a-HfO2 with 6.7 OH/nm², etch step HCl(g) → Cl (on 1 Hf) + H (on 1 O) (HCl splitting its H-Cl bond, starting over Hf and O), 1.19 nm² cell by rev-vdW-DF2//r2SCAN+rVV10 (remark: not checked against measurements; one patch of a glass that a learned potential made) → adsorption energy of the reactant in the initial state, negative when bound -0.39 eV, ΔE from the separated reactants to the product -0.97 eV
AlN (wurtzite), Zn content 16.7% and Ti content 16.7% of cation sites, (0001) film at +1% biaxial strain, one quasi-random Al32Zn8Ti8N48 cell by DFT-LDA (remark: not checked against measurements) → a lattice parameter 3.174 Å, c-axis length 4.938 Å
isolated system of one neutral krypton atom and one neutral indium atom, lowest electronic state found, head-on collision, by centre-of-mass energy by scalar-relativistic CCSD(T) (remark: not checked against measurements) → minimum interatomic separation R_min in a collision at 1000 eV 0.677 Å, minimum interatomic separation R_min in a collision at 3000 eV 0.4761 Å
CCC* on Al-terminated θ-CuAl2(001) by optB88-vdW//rev-vdW-DF2 (remark: the same calculation in rev-vdW-DF2 missed its lab check; the surface itself rearranges) → reaction energy of formation from gaseous CH4 and gaseous H2 5.24 eV